First-principles data

r²SCANh run on rock-salt SrO finished: ΔEf = -2.97 eV per atom; vs experimental value: formation enthalpy -592 kJ/mol (NaCl type, 298 K)
r2SCAN run on monoclinic SnPdBa (space group P21/c, No. 14) finished: ΔEf = -0.83 eV per atom
PBE0 run on ferroelectric orthorhombic HfO2 finished: ΔEf = -3.63 eV per atom; vs experimental value: HfO2 (phase not stated): formation enthalpy -1113 kJ/mol (298 K)
r2SCAN run on tetragonal Zn2PI (space group I-42d, No. 122) finished: ΔEf = -0.46 eV per atom